Computed values

Within SCAN, Ba2Pb2Hf3ZrO12 [P-4m2, #115] (remark: doubtful: it includes the strain energy of another functional's geometry) is found to have an energy of mixing from BaPbHf2O6 and BaPbZr2O6 in the Fm-3m structure of 0.037 meV/atom.

Ba2Pb2HfZr3O12 [P-4m2] was studied in SevenNet-l3i5 (machine-learned potential) (remark: doubtful: the cell and its end members may not have kept one structure), where its energy of mixing from BaPbHf2O6 and BaPbZr2O6 in the Fm-3m structure equals -0.364 meV/atom.